Ni7Ta in P-6m2, No. 187; HSE06 hybrid DFT; bulk modulus K 223 GPa